First-principles data

the reaction CH3CH(CH3)CH(CH3)CH3* → CH3CH(CH3)C(CH3)CH3* + H* on Ru(10-15); RPBE//rev-vdW-DF2 (remark: not checked against measurements); reaction energy for separately adsorbed reactants and products 0.04 eV